Relaxed structures from a DFT study of the reaction Ni(CO)4 → Ni(CO)3* + CO (neutral ligand's displacement) on β-Si3N4(0001) with 6.0 NH2 and 6.0 NH per nm²

They can include metastable forms and reference structures, such as a clean host or a free molecule. Learned potentials proposed many of the starting structures, and made any amorphous part.

A slab (C4H45N69NiO4Si45), relaxed in r2SCAN+rVV10 with the first 60 atoms held:
168
Lattice="13.1581 0 0 -6.5791 11.3953 0 0 0 27.5" pbc="T T F"
H 10.907 0.976 6
H 6.859 1.361 6
H 1.971 1.461 6
H 4.328 4.775 6
H 0.28 5.159 6
H 8.55 5.26 6
H -2.251 8.573 6
H 6.859 8.958 6
H 1.971 9.058 6
H 4.546 1.866 6.36
H -0.657 2.727 6.36
H 9.269 3.005 6.359
H -2.033 5.664 6.36
H 5.922 6.525 6.36
H 2.689 6.803 6.359
H 4.546 9.463 6.36
H -0.657 10.323 6.36
H -3.89 10.602 6.359
N 8.772 0 7.197
Si 10.487 0.212 7.197
Si 7.731 1.379 7.197
Si 1.52 2.207 7.197
N -0.203 2.392 7.197
N 4.609 2.426 7.197
N 8.752 2.779 7.197
N 2.193 3.798 7.197
Si 3.908 4.011 7.197
Si 1.152 5.177 7.197
Si 8.099 6.006 7.197
N -1.97 6.225 7.197
N 6.376 6.191 7.197
N 2.173 6.577 7.197
N -4.386 7.597 7.197
Si -2.672 7.809 7.197
Si 7.731 8.975 7.197
Si 1.52 9.804 7.197
N -0.203 9.989 7.197
N 4.609 10.023 7.197
N -4.406 10.375 7.197
N 4.386 0 8.649
N 10.985 1.02 8.649
N 1.97 1.372 8.649
N 6.783 1.406 8.649
Si 5.059 1.591 8.649
Si -1.152 2.42 8.649
Si 9.251 3.586 8.649
N -2.193 3.799 8.649
N 4.406 4.818 8.649
N 0.203 5.205 8.649
N 8.549 5.171 8.649
Si -1.52 5.389 8.649
Si 5.427 6.218 8.649
Si 2.672 7.384 8.649
N 4.386 7.597 8.649
N -2.173 8.617 8.649
N 1.97 8.969 8.649
N 6.782 9.003 8.649
Si 5.059 9.188 8.649
Si -1.152 10.017 8.649
Si -3.908 11.183 8.649
N 8.772 -0.001 10.132
Si 10.493 0.2 10.102
Si 7.738 1.39 10.102
Si 1.506 2.208 10.102
N -0.218 2.392 10.094
N 4.618 2.414 10.095
N 8.759 2.792 10.094
N 2.193 3.799 10.132
Si 3.914 3.999 10.102
Si 1.159 5.189 10.101
Si 8.085 6.006 10.101
N -1.962 6.212 10.094
N 6.36 6.191 10.095
N 2.182 6.59 10.095
N -4.387 7.597 10.132
Si -2.665 7.797 10.102
Si 7.738 8.987 10.102
Si 1.506 9.804 10.102
N -0.219 9.988 10.095
N 4.617 10.009 10.095
N -4.399 10.389 10.095
N 4.386 0 11.648
N 10.992 1.001 11.555
N 1.954 1.377 11.556
N 6.795 1.418 11.556
Si 5.075 1.587 11.556
Si -1.163 2.409 11.555
Si 9.246 3.601 11.555
N -2.193 3.798 11.647
N 4.412 4.802 11.557
N 0.216 5.22 11.554
N 8.53 5.174 11.554
Si -1.505 5.386 11.555
Si 5.418 6.208 11.558
Si 2.667 7.398 11.558
N -2.169 8.6 11.556
N 1.953 8.972 11.557
N 6.793 9.017 11.557
Si 5.073 9.185 11.558
Si -1.164 10.005 11.556
Si -3.912 11.199 11.556
N 4.386 7.597 11.653
N -0.155 2.424 12.935
N 4.562 2.451 12.938
N 8.756 2.72 12.935
N 6.423 6.218 12.942
N -2.022 6.251 12.935
N 2.173 6.522 12.942
N -0.158 10.018 12.938
N 4.561 10.05 12.941
N -4.403 10.322 12.938
Si 10.477 0.23 13.02
Si 7.724 1.361 13.018
Si 1.539 2.21 13.018
Si 3.898 4.024 13.018
Si 1.141 5.159 13.019
Si 8.119 6.006 13.019
Si -2.683 7.824 13.018
Si 7.724 8.961 13.017
Si 1.536 9.805 13.017
N 2.195 3.8 13.184
N 8.77 7.598 13.184
N 2.193 11.393 13.184
H 4.143 1.818 13.619
H 9.516 2.669 13.613
H -0.489 3.11 13.612
H -2.448 5.618 13.612
H 2.925 6.484 13.629
H 6.081 6.889 13.628
H 4.152 9.418 13.628
H -3.646 10.276 13.619
H -0.497 10.697 13.619
N 10.915 1.147 14.414
N 6.724 1.291 14.428
N 2.099 1.379 14.428
N 4.352 4.916 14.436
N 0.127 5.08 14.414
N 8.696 5.167 14.414
N -2.244 8.725 14.428
N 6.725 8.909 14.435
N 2.08 8.967 14.436
H 11.894 1.367 14.531
H 8.394 4.211 14.533
H -0.552 5.818 14.532
H 1.786 0.428 14.558
H 6.056 2.037 14.559
H 5.342 5.088 14.551
H 1.733 8.024 14.553
H -1.263 8.93 14.558
H 6.082 9.68 14.552
H 10.507 0.818 15.276
H 7.226 1.09 15.281
H 2.02 1.914 15.281
H 3.948 4.533 15.281
H 0.617 4.891 15.275
H 8.615 5.687 15.275
H -2.667 8.389 15.281
H 7.258 8.748 15.28
H 1.953 9.51 15.28
O 2.078 6.029 16.847
O 6.885 6.401 16.828
O 4.143 10.383 16.859
C 2.975 6.65 17.173
C 5.9 6.868 17.159
C 4.243 9.294 17.179
Ni 4.377 7.602 17.753
C 4.389 7.594 19.546
O 4.397 7.589 20.684

A slab (C4H45N69NiO4Si45), relaxed in r2SCAN+rVV10 with the first 60 atoms held:
168
Lattice="13.1581 0 0 -6.5791 11.3953 0 0 0 27.5" pbc="T T F"
H 10.907 0.976 6
H 6.859 1.361 6
H 1.971 1.461 6
H 4.328 4.775 6
H 0.28 5.159 6
H 8.55 5.26 6
H -2.251 8.573 6
H 6.859 8.958 6
H 1.971 9.058 6
H 4.546 1.866 6.36
H -0.657 2.727 6.36
H 9.269 3.005 6.359
H -2.033 5.664 6.36
H 5.922 6.525 6.36
H 2.689 6.803 6.359
H 4.546 9.463 6.36
H -0.657 10.323 6.36
H -3.89 10.602 6.359
N 8.772 0 7.197
Si 10.487 0.212 7.197
Si 7.731 1.379 7.197
Si 1.52 2.207 7.197
N -0.203 2.392 7.197
N 4.609 2.426 7.197
N 8.752 2.779 7.197
N 2.193 3.798 7.197
Si 3.908 4.011 7.197
Si 1.152 5.177 7.197
Si 8.099 6.006 7.197
N -1.97 6.225 7.197
N 6.376 6.191 7.197
N 2.173 6.577 7.197
N -4.386 7.597 7.197
Si -2.672 7.809 7.197
Si 7.731 8.975 7.197
Si 1.52 9.804 7.197
N -0.203 9.989 7.197
N 4.609 10.023 7.197
N -4.406 10.375 7.197
N 4.386 0 8.649
N 10.985 1.02 8.649
N 1.97 1.372 8.649
N 6.783 1.406 8.649
Si 5.059 1.591 8.649
Si -1.152 2.42 8.649
Si 9.251 3.586 8.649
N -2.193 3.799 8.649
N 4.406 4.818 8.649
N 0.203 5.205 8.649
N 8.549 5.171 8.649
Si -1.52 5.389 8.649
Si 5.427 6.218 8.649
Si 2.672 7.384 8.649
N 4.386 7.597 8.649
N -2.173 8.617 8.649
N 1.97 8.969 8.649
N 6.782 9.003 8.649
Si 5.059 9.188 8.649
Si -1.152 10.017 8.649
Si -3.908 11.183 8.649
N 8.772 0 10.131
Si 10.493 0.2 10.102
Si 7.738 1.39 10.101
Si 1.506 2.208 10.102
N -0.219 2.391 10.094
N 4.618 2.413 10.095
N 8.759 2.792 10.094
N 2.193 3.798 10.131
Si 3.914 3.999 10.102
Si 1.159 5.189 10.101
Si 8.085 6.006 10.102
N -1.962 6.212 10.094
N 6.36 6.19 10.095
N 2.181 6.591 10.095
N -4.386 7.597 10.131
Si -2.665 7.797 10.101
Si 7.738 8.987 10.102
Si 1.506 9.805 10.101
N -0.219 9.989 10.096
N 4.618 10.01 10.095
N -4.398 10.389 10.095
N 10.99 1.002 11.556
N 1.952 1.376 11.555
N 6.795 1.419 11.557
Si 5.074 1.587 11.556
Si -1.163 2.408 11.555
Si 9.247 3.602 11.555
N -2.193 3.798 11.646
N 4.412 4.801 11.556
N 0.216 5.218 11.555
N 8.53 5.174 11.557
Si -1.504 5.384 11.555
Si 5.416 6.207 11.557
Si 2.666 7.4 11.557
N 4.386 7.597 11.65
N -2.167 8.6 11.557
N 1.951 8.973 11.556
N 6.795 9.016 11.557
Si 5.076 9.184 11.556
Si -1.162 10.006 11.558
Si -3.912 11.199 11.557
N 4.386 0 11.651
N -0.159 2.42 12.936
N 4.561 2.451 12.939
N 8.758 2.723 12.938
N -2.019 6.249 12.936
N 6.422 6.219 12.939
N 2.173 6.522 12.938
N -0.156 10.018 12.942
N 4.565 10.05 12.938
N -4.403 10.32 12.938
Si 10.48 0.228 13.022
Si 7.726 1.363 13.017
Si 1.535 2.209 13.019
Si 3.896 4.025 13.018
Si 1.143 5.159 13.019
Si 8.116 6.006 13.02
Si -2.683 7.821 13.016
Si 7.723 8.959 13.02
Si 1.54 9.807 13.019
N 8.774 0 13.186
N 2.193 3.798 13.18
N -4.386 7.596 13.185
H 4.128 1.818 13.612
H 9.52 2.673 13.615
H -0.498 3.095 13.621
H -2.431 5.616 13.62
H 2.931 6.474 13.617
H 6.082 6.895 13.621
H 4.152 9.416 13.621
H -3.65 10.281 13.624
H -0.492 10.695 13.626
N 10.916 1.129 14.429
N 6.723 1.31 14.431
N 2.101 1.381 14.419
N 4.337 4.926 14.426
N 0.14 5.086 14.423
N 8.677 5.174 14.427
N -2.233 8.718 14.428
N 6.724 8.892 14.43
N 2.108 8.967 14.418
H 6.045 2.056 14.514
H -1.246 8.912 14.536
H 1.812 0.426 14.57
H 11.894 1.338 14.568
H 8.373 4.22 14.556
H 5.316 5.134 14.562
H -0.52 5.837 14.559
H 1.801 8.016 14.561
H 6.061 9.642 14.563
H 10.473 0.825 15.284
H 7.262 1.217 15.281
H 2.099 1.914 15.276
H 3.899 4.613 15.281
H 0.638 4.884 15.279
H 8.608 5.705 15.284
H -2.633 8.353 15.282
H 7.225 8.686 15.283
H 2.098 9.503 15.273
O 4.078 0.052 16.53
O 0.05 7.301 16.857
C -1.585 10.916 16.941
O 8.871 0.16 17.123
C -0.041 8.394 17.167
C 1.33 10.986 17.354
Ni -0.176 10.097 17.719
C -0.46 10.102 19.49
O -0.634 10.108 20.615

A slab (C4H45N69NiO4Si45), relaxed in r2SCAN+rVV10 with the first 60 atoms held:
168
Lattice="13.1581 0 0 -6.5791 11.3953 0 0 0 27.5" pbc="T T F"
H 10.907 0.976 6
H 6.859 1.361 6
H 1.971 1.461 6
H 4.328 4.775 6
H 0.28 5.159 6
H 8.55 5.26 6
H -2.251 8.573 6
H 6.859 8.958 6
H 1.971 9.058 6
H 4.546 1.866 6.36
H -0.657 2.727 6.36
H 9.269 3.005 6.359
H -2.033 5.664 6.36
H 5.922 6.525 6.36
H 2.689 6.803 6.359
H 4.546 9.463 6.36
H -0.657 10.323 6.36
H -3.89 10.602 6.359
N 8.772 0 7.197
Si 10.487 0.212 7.197
Si 7.731 1.379 7.197
Si 1.52 2.207 7.197
N -0.203 2.392 7.197
N 4.609 2.426 7.197
N 8.752 2.779 7.197
N 2.193 3.798 7.197
Si 3.908 4.011 7.197
Si 1.152 5.177 7.197
Si 8.099 6.006 7.197
N -1.97 6.225 7.197
N 6.376 6.191 7.197
N 2.173 6.577 7.197
N -4.386 7.597 7.197
Si -2.672 7.809 7.197
Si 7.731 8.975 7.197
Si 1.52 9.804 7.197
N -0.203 9.989 7.197
N 4.609 10.023 7.197
N -4.406 10.375 7.197
N 4.386 0 8.649
N 10.985 1.02 8.649
N 1.97 1.372 8.649
N 6.783 1.406 8.649
Si 5.059 1.591 8.649
Si -1.152 2.42 8.649
Si 9.251 3.586 8.649
N -2.193 3.799 8.649
N 4.406 4.818 8.649
N 0.203 5.205 8.649
N 8.549 5.171 8.649
Si -1.52 5.389 8.649
Si 5.427 6.218 8.649
Si 2.672 7.384 8.649
N 4.386 7.597 8.649
N -2.173 8.617 8.649
N 1.97 8.969 8.649
N 6.782 9.003 8.649
Si 5.059 9.188 8.649
Si -1.152 10.017 8.649
Si -3.908 11.183 8.649
N 8.772 0 10.131
Si 10.493 0.2 10.102
Si 7.738 1.391 10.103
Si 1.506 2.207 10.102
N -0.219 2.392 10.095
N 4.618 2.413 10.095
N 8.759 2.793 10.095
N 2.193 3.798 10.131
Si 3.914 3.999 10.102
Si 1.159 5.188 10.102
Si 8.085 6.006 10.102
N -1.962 6.212 10.095
N 6.36 6.19 10.095
N 2.181 6.589 10.094
N -4.386 7.597 10.131
Si -2.665 7.797 10.102
Si 7.738 8.987 10.102
Si 1.506 9.805 10.099
N -0.219 9.989 10.094
N 4.618 10.01 10.095
N -4.398 10.389 10.095
N 4.386 0.001 11.649
N 10.99 1.002 11.557
N 1.952 1.376 11.556
N 6.795 1.42 11.558
Si 5.076 1.588 11.557
Si -1.164 2.408 11.557
Si 9.246 3.602 11.556
N -2.193 3.798 11.649
N 4.411 4.801 11.557
N 0.216 5.218 11.556
N 8.531 5.175 11.557
Si -1.504 5.385 11.556
Si 5.417 6.207 11.557
Si 2.669 7.399 11.554
N 4.387 7.597 11.649
N -2.168 8.6 11.557
N 1.953 8.972 11.55
N 6.796 9.017 11.556
Si 5.076 9.185 11.556
Si -1.164 10.006 11.556
Si -3.912 11.199 11.556
N -0.158 2.419 12.938
N 4.563 2.452 12.94
N 8.753 2.726 12.939
N 6.421 6.219 12.94
N -2.017 6.25 12.938
N 2.178 6.52 12.936
N -0.156 10.019 12.936
N 4.563 10.051 12.937
N -4.403 10.322 12.938
Si 10.478 0.228 13.022
Si 7.724 1.364 13.022
Si 1.537 2.208 13.019
Si 3.897 4.025 13.019
Si 1.145 5.16 13.019
Si 8.116 6.007 13.02
Si -2.681 7.823 13.02
Si 7.725 8.96 13.02
Si 1.539 9.809 13.007
N 8.773 0.001 13.184
N 2.193 3.797 13.184
N -4.386 7.597 13.184
H 4.147 1.819 13.621
H 9.51 2.684 13.621
H -0.5 3.093 13.622
H -2.431 5.617 13.621
H 2.94 6.466 13.611
H 6.083 6.9 13.619
H 4.15 9.418 13.621
H -3.648 10.278 13.622
H -0.493 10.698 13.618
N 10.914 1.128 14.429
N 6.727 1.292 14.434
N 2.098 1.376 14.427
N 4.332 4.93 14.428
N 0.147 5.096 14.429
N 8.677 5.176 14.428
N -2.237 8.724 14.427
N 6.721 8.891 14.424
N 2.1 8.96 14.406
H 1.784 8.004 14.508
H -1.254 8.924 14.549
H 1.786 0.425 14.561
H 11.89 1.335 14.581
H 6.059 2.039 14.563
H 8.362 4.226 14.564
H 5.309 5.148 14.562
H -0.517 5.843 14.572
H 6.056 9.637 14.565
H 10.446 0.856 15.281
H 7.234 1.099 15.287
H 2.036 1.911 15.282
H 3.906 4.599 15.283
H 0.638 4.868 15.282
H 8.613 5.712 15.282
H -2.648 8.38 15.284
H 7.2 8.649 15.28
H 1.988 9.477 15.266
O 4.664 7.549 16.759
O -0.126 7.529 17.065
C 3.754 8.046 17.225
O 8.856 0.269 17.3
C 0.826 8.032 17.435
C 2.3 10.562 17.595
Ni 2.33 8.824 18.018
C 2.462 8.618 19.796
O 2.543 8.497 20.925

A slab (C4H45N69NiO4Si45), relaxed in r2SCAN+rVV10 with the first 60 atoms held:
168
Lattice="13.1581 0 0 -6.5791 11.3953 0 0 0 27.5" pbc="T T F"
H 10.907 0.976 6
H 6.859 1.361 6
H 1.971 1.461 6
H 4.328 4.775 6
H 0.28 5.159 6
H 8.55 5.26 6
H -2.251 8.573 6
H 6.859 8.958 6
H 1.971 9.058 6
H 4.546 1.866 6.36
H -0.657 2.727 6.36
H 9.268 3.005 6.359
H -2.033 5.664 6.36
H 5.922 6.525 6.36
H 2.69 6.803 6.359
H 4.546 9.463 6.36
H -0.657 10.323 6.36
H -3.89 10.602 6.359
N 8.772 0 7.197
Si 10.487 0.212 7.197
Si 7.731 1.378 7.197
Si 1.52 2.207 7.197
N -0.203 2.392 7.197
N 4.609 2.426 7.197
N 8.752 2.779 7.197
N 2.193 3.798 7.197
Si 3.908 4.011 7.197
Si 1.152 5.177 7.197
Si 8.099 6.006 7.197
N -1.97 6.225 7.197
N 6.376 6.19 7.197
N 2.173 6.577 7.197
N -4.386 7.597 7.197
Si -2.672 7.809 7.197
Si 7.731 8.975 7.197
Si 1.52 9.804 7.197
N -0.203 9.989 7.197
N 4.609 10.023 7.197
N -4.406 10.375 7.197
N 4.386 0 8.649
N 10.985 1.02 8.649
N 1.97 1.372 8.649
N 6.782 1.406 8.649
Si 5.059 1.591 8.649
Si -1.152 2.42 8.649
Si 9.251 3.586 8.649
N -2.193 3.798 8.649
N 4.406 4.818 8.649
N 0.203 5.205 8.649
N 8.549 5.171 8.649
Si -1.52 5.39 8.649
Si 5.427 6.218 8.649
Si 2.672 7.384 8.649
N 4.386 7.597 8.649
N -2.173 8.617 8.649
N 1.97 8.969 8.649
N 6.782 9.003 8.649
Si 5.059 9.188 8.649
Si -1.152 10.017 8.649
Si -3.908 11.183 8.649
N 8.772 0 10.132
Si 10.493 0.2 10.103
Si 7.738 1.39 10.102
Si 1.505 2.208 10.102
N -0.219 2.392 10.094
N 4.617 2.413 10.095
N 8.759 2.792 10.095
N 2.193 3.798 10.13
Si 3.914 3.999 10.102
Si 1.159 5.189 10.102
Si 8.085 6.006 10.102
N -1.962 6.212 10.095
N 6.36 6.19 10.095
N 2.181 6.591 10.095
N -4.386 7.597 10.132
Si -2.665 7.798 10.102
Si 7.738 8.987 10.102
Si 1.506 9.804 10.102
N -0.219 9.989 10.096
N 4.617 10.01 10.095
N -4.398 10.389 10.095
N 4.386 0 11.65
N 10.99 1.002 11.556
N 1.951 1.376 11.555
N 6.794 1.419 11.557
Si 5.074 1.587 11.556
Si -1.164 2.408 11.555
Si 9.247 3.602 11.556
N -2.193 3.799 11.646
N 4.412 4.8 11.557
N 0.216 5.219 11.555
N 8.53 5.174 11.557
Si -1.504 5.385 11.556
Si 5.416 6.207 11.557
Si 2.667 7.4 11.557
N 4.386 7.597 11.65
N -2.167 8.6 11.557
N 1.951 8.973 11.556
N 6.795 9.016 11.557
Si 5.075 9.184 11.557
Si -1.162 10.006 11.558
Si -3.912 11.199 11.556
N -0.159 2.421 12.936
N 4.56 2.448 12.94
N 8.759 2.723 12.938
N -2.019 6.249 12.937
N 6.421 6.219 12.94
N 2.175 6.521 12.938
N -0.156 10.019 12.942
N 4.565 10.05 12.938
N -4.402 10.32 12.938
Si 10.48 0.228 13.022
Si 7.727 1.363 13.016
Si 1.534 2.209 13.018
Si 3.897 4.023 13.019
Si 1.143 5.159 13.019
Si 8.115 6.006 13.021
Si -2.684 7.821 13.016
Si 7.724 8.96 13.02
Si 1.54 9.807 13.019
N 8.774 0 13.186
N 2.193 3.797 13.18
N -4.387 7.596 13.186
H 4.124 1.815 13.611
H 9.52 2.672 13.614
H -0.498 3.096 13.621
H -2.433 5.616 13.621
H 2.932 6.474 13.62
H 6.081 6.895 13.624
H 4.151 9.417 13.621
H -3.649 10.281 13.624
H -0.49 10.697 13.625
N 10.915 1.13 14.429
N 6.725 1.309 14.431
N 2.099 1.38 14.419
N 4.337 4.919 14.431
N 0.141 5.086 14.424
N 8.678 5.174 14.427
N -2.234 8.721 14.428
N 6.727 8.896 14.433
N 2.107 8.967 14.419
H 6.043 2.053 14.512
H -1.248 8.919 14.533
H 1.808 0.425 14.568
H 11.893 1.341 14.569
H 8.375 4.219 14.555
H 5.317 5.124 14.564
H -0.52 5.838 14.558
H 1.801 8.016 14.56
H 6.063 9.646 14.563
H 10.472 0.825 15.283
H 7.268 1.227 15.28
H 2.096 1.912 15.276
H 3.91 4.583 15.284
H 0.64 4.889 15.28
H 8.608 5.704 15.284
H -2.629 8.354 15.284
H 7.234 8.701 15.285
H 2.092 9.503 15.274
O 4.086 0.135 16.516
O 0.026 7.327 16.855
C -1.595 10.969 16.928
O 8.848 0.175 17.107
C -0.071 8.42 17.16
C 1.306 11.005 17.344
Ni -0.204 10.123 17.711
C -0.495 10.12 19.481
O -0.672 10.117 20.606

A slab (C3H45N69NiO3Si45), relaxed in r2SCAN+rVV10 with the first 60 atoms held:
166
Lattice="13.1581 0 0 -6.5791 11.3953 0 0 0 27.5" pbc="T T F"
H 10.907 0.976 6
H 6.859 1.361 6
H 1.971 1.461 6
H 4.328 4.775 6
H 0.28 5.159 6
H 8.55 5.26 6
H -2.251 8.573 6
H 6.859 8.958 6
H 1.971 9.058 6
H 4.546 1.866 6.36
H -0.657 2.727 6.36
H 9.269 3.005 6.359
H -2.033 5.664 6.36
H 5.922 6.525 6.36
H 2.689 6.803 6.359
H 4.546 9.463 6.36
H -0.657 10.323 6.36
H -3.89 10.602 6.359
N 8.772 0 7.197
Si 10.487 0.212 7.197
Si 7.731 1.379 7.197
Si 1.52 2.207 7.197
N -0.203 2.392 7.197
N 4.609 2.426 7.197
N 8.752 2.779 7.197
N 2.193 3.798 7.197
Si 3.908 4.011 7.197
Si 1.152 5.177 7.197
Si 8.099 6.006 7.197
N -1.97 6.225 7.197
N 6.376 6.191 7.197
N 2.173 6.577 7.197
N -4.386 7.597 7.197
Si -2.672 7.809 7.197
Si 7.731 8.975 7.197
Si 1.52 9.804 7.197
N -0.203 9.989 7.197
N 4.609 10.023 7.197
N -4.406 10.375 7.197
N 4.386 0 8.649
N 10.985 1.02 8.649
N 1.97 1.372 8.649
N 6.783 1.406 8.649
Si 5.059 1.591 8.649
Si -1.152 2.42 8.649
Si 9.251 3.586 8.649
N -2.193 3.799 8.649
N 4.406 4.818 8.649
N 0.203 5.205 8.649
N 8.549 5.171 8.649
Si -1.52 5.389 8.649
Si 5.427 6.218 8.649
Si 2.672 7.384 8.649
N 4.386 7.597 8.649
N -2.173 8.617 8.649
N 1.97 8.969 8.649
N 6.782 9.003 8.649
Si 5.059 9.188 8.649
Si -1.152 10.017 8.649
Si -3.908 11.183 8.649
N 8.77 0 10.125
Si 10.49 0.205 10.102
Si 7.738 1.392 10.102
Si 1.506 2.207 10.103
N -0.219 2.391 10.095
N 4.619 2.411 10.096
N 8.759 2.793 10.094
N 2.193 3.798 10.129
Si 3.914 3.996 10.101
Si 1.159 5.188 10.102
Si 8.087 6.006 10.102
N -1.961 6.212 10.094
N 6.362 6.189 10.094
N 2.18 6.591 10.093
N -4.384 7.596 10.128
Si -2.664 7.797 10.102
Si 7.741 8.985 10.101
Si 1.506 9.807 10.097
N -0.219 9.985 10.097
N 4.614 10.011 10.099
N -4.398 10.389 10.096
Si 2.671 7.4 11.55
N 10.975 1.012 11.554
N 1.955 1.378 11.556
N 6.8 1.418 11.557
Si 5.081 1.587 11.56
Si -1.164 2.408 11.556
Si 9.247 3.603 11.556
N -2.192 3.8 11.648
N 4.409 4.799 11.555
N 0.217 5.221 11.557
N 8.53 5.175 11.556
Si -1.504 5.386 11.556
Si 5.417 6.201 11.552
N 4.39 7.593 11.647
N -2.171 8.597 11.558
N 1.959 8.977 11.552
N 6.799 9.003 11.558
Si 5.079 9.18 11.552
Si -1.164 10.001 11.56
Si -3.909 11.202 11.556
N 4.39 -0.001 11.652
N -0.155 2.418 12.936
N 4.575 2.455 12.941
N 8.751 2.733 12.939
N 6.421 6.211 12.936
N -2.017 6.251 12.936
N 2.188 6.515 12.935
N -0.156 10.006 12.945
N 4.582 10.065 12.927
N -4.407 10.328 12.938
Si 10.487 0.236 13.029
Si 7.724 1.371 13.027
Si 1.54 2.207 13.023
Si 3.9 4.021 13.019
Si 1.142 5.156 13.021
Si 8.117 6 13.023
Si -2.684 7.821 13.023
Si 7.734 8.961 13.016
Si 1.535 9.835 12.999
N 8.783 0.006 13.169
N 2.195 3.798 13.178
N 8.766 7.591 13.179
H 4.175 1.824 13.634
H 9.496 2.705 13.633
H -0.498 3.086 13.625
H -2.416 5.617 13.627
H 2.966 6.419 13.59
H 6.037 6.826 13.647
H -3.649 10.28 13.62
H -0.501 10.676 13.634
H 4.793 9.563 13.779
H 1.624 7.949 14.272
N 10.936 1.104 14.44
N 6.743 1.28 14.432
N 2.111 1.388 14.428
N 4.329 4.933 14.427
N 0.151 5.104 14.43
N 8.672 5.179 14.433
N -2.257 8.725 14.421
N 1.932 8.907 14.448
H 2.941 8.824 14.542
N 6.753 8.957 14.46
H 1.839 0.429 14.582
H 11.903 1.351 14.584
H 6.079 2.009 14.637
H 8.36 4.234 14.601
H 5.313 5.078 14.601
H -0.516 5.85 14.568
H -1.283 8.925 14.594
H 6.452 9.867 14.788
H 7.202 8.477 15.229
H 7.192 0.919 15.262
H 10.468 0.864 15.301
H 2.098 1.923 15.284
H 3.854 4.639 15.27
H 0.639 4.892 15.29
H 8.695 5.724 15.282
H -2.735 8.481 15.277
Ni 1.335 9.411 16.379
C -0.259 10.156 16.549
O -1.255 10.64 16.853
C 2.569 10.52 16.982
C 1.344 7.813 17.151
O 3.322 11.257 17.442
O 1.329 6.796 17.68

A slab (C3H45N69NiO3Si45, net moment 2 μB), relaxed in r2SCAN+rVV10 with the first 60 atoms held:
166
Lattice="13.1581 0 0 -6.5791 11.3953 0 0 0 27.5" pbc="T T F"
H 10.907 0.976 6
H 6.859 1.361 6
H 1.971 1.461 6
H 4.328 4.775 6
H 0.28 5.159 6
H 8.55 5.26 6
H -2.251 8.573 6
H 6.859 8.958 6
H 1.971 9.058 6
H 4.546 1.866 6.36
H -0.657 2.727 6.36
H 9.269 3.005 6.359
H -2.033 5.664 6.36
H 5.922 6.525 6.36
H 2.689 6.803 6.359
H 4.546 9.463 6.36
H -0.657 10.323 6.36
H -3.89 10.602 6.359
N 8.772 0 7.197
Si 10.487 0.212 7.197
Si 7.731 1.379 7.197
Si 1.52 2.207 7.197
N -0.203 2.392 7.197
N 4.609 2.426 7.197
N 8.752 2.779 7.197
N 2.193 3.798 7.197
Si 3.908 4.011 7.197
Si 1.152 5.177 7.197
Si 8.099 6.006 7.197
N -1.97 6.225 7.197
N 6.376 6.191 7.197
N 2.173 6.577 7.197
N -4.386 7.597 7.197
Si -2.672 7.809 7.197
Si 7.731 8.975 7.197
Si 1.52 9.804 7.197
N -0.203 9.989 7.197
N 4.609 10.023 7.197
N -4.406 10.375 7.197
N 4.386 0 8.649
N 10.985 1.02 8.649
N 1.97 1.372 8.649
N 6.783 1.406 8.649
Si 5.059 1.591 8.649
Si -1.152 2.42 8.649
Si 9.251 3.586 8.649
N -2.193 3.799 8.649
N 4.406 4.818 8.649
N 0.203 5.205 8.649
N 8.549 5.171 8.649
Si -1.52 5.389 8.649
Si 5.427 6.218 8.649
Si 2.672 7.384 8.649
N 4.386 7.597 8.649
N -2.173 8.617 8.649
N 1.97 8.969 8.649
N 6.782 9.003 8.649
Si 5.059 9.188 8.649
Si -1.152 10.017 8.649
Si -3.908 11.183 8.649
N 8.77 0 10.125
Si 10.49 0.205 10.102
Si 7.738 1.392 10.102
Si 1.506 2.207 10.103
N -0.219 2.39 10.095
N 4.619 2.411 10.096
N 8.759 2.793 10.094
N 2.193 3.798 10.129
Si 3.914 3.996 10.101
Si 1.159 5.187 10.102
Si 8.087 6.006 10.102
N -1.961 6.212 10.094
N 6.362 6.19 10.094
N 2.18 6.59 10.092
N -4.384 7.596 10.128
Si -2.663 7.797 10.102
Si 7.741 8.985 10.102
Si 1.506 9.806 10.096
N -0.22 9.985 10.098
N 4.614 10.011 10.099
N -4.398 10.389 10.095
Si 2.672 7.398 11.549
N 10.974 1.013 11.553
N 1.955 1.377 11.556
N 6.799 1.418 11.558
Si 5.08 1.587 11.56
Si -1.165 2.409 11.556
Si 9.248 3.603 11.556
N -2.192 3.801 11.647
N 4.41 4.799 11.555
N 0.216 5.22 11.555
N 8.53 5.175 11.556
Si -1.504 5.387 11.556
Si 5.417 6.201 11.553
N 4.39 7.593 11.648
N -2.17 8.598 11.559
N 1.959 8.976 11.551
N 6.799 9.003 11.558
Si 5.08 9.181 11.552
Si -1.164 10.001 11.562
Si -3.91 11.201 11.556
N -2.19 11.394 11.653
N -0.156 2.416 12.936
N 4.574 2.454 12.942
N 8.753 2.732 12.938
N 6.421 6.21 12.937
N -2.016 6.253 12.937
N 2.189 6.509 12.93
N -0.155 10.007 12.948
N 4.585 10.068 12.926
N -4.409 10.328 12.938
Si 10.488 0.238 13.029
Si 7.725 1.371 13.025
Si 1.539 2.205 13.023
Si 3.899 4.02 13.019
Si 1.142 5.152 13.019
Si 8.117 6 13.023
Si -2.685 7.822 13.025
Si 7.732 8.961 13.018
Si 1.537 9.835 12.997
N 8.782 0.006 13.17
N 2.195 3.796 13.177
N 8.766 7.591 13.179
H 4.168 1.823 13.632
H 9.499 2.702 13.632
H -0.499 3.083 13.626
H -2.414 5.618 13.628
H 2.964 6.416 13.589
H 6.039 6.828 13.647
H -3.653 10.281 13.621
H -0.496 10.679 13.636
H 4.774 9.561 13.781
H 1.617 7.937 14.273
N 10.93 1.112 14.44
N 6.741 1.284 14.431
N 2.109 1.386 14.429
N 4.326 4.933 14.427
N 0.15 5.099 14.429
N 8.674 5.179 14.432
N -2.263 8.729 14.423
N 1.948 8.891 14.438
H 2.957 8.793 14.512
N 6.751 8.951 14.46
H 1.83 0.43 14.585
H 11.9 1.346 14.585
H 6.072 2.016 14.614
H 8.364 4.233 14.598
H 5.309 5.083 14.604
H -0.514 5.847 14.567
H -1.292 8.94 14.598
H 6.432 9.854 14.788
H 7.2 8.473 15.231
H 10.478 0.825 15.296
H 7.212 0.98 15.271
H 2.093 1.924 15.283
H 3.847 4.647 15.27
H 0.641 4.889 15.287
H 8.693 5.722 15.283
H -2.742 8.481 15.277
Ni 1.515 9.269 16.47
C -0.118 10.114 16.488
C 3.026 10.273 16.849
O -1.064 10.623 16.904
C 1.501 7.493 16.974
O 3.763 10.871 17.511
O 1.462 6.532 17.609
